Computed values

Q: What does r²SCAN give for the yttrium zirconium rhodium silicide Y3Zr3Rh9Si2 [P-62m]?
A: The volume is 17.3 Å³/atom.

Task: estimate the r²SCAN+U result for MnGa2O4 (manganese gallium oxide) [I-4].
Answer: volume 13.6 Å³/atom

Task: estimate the r²SCAN result for La5AgZn2 [Ibam].
Answer: volume 30.1 Å³/atom

Task: estimate the r²SCAN+rVV10 result for C16H13BrO2S [P-1].
Answer: volume 10.1 Å³/atom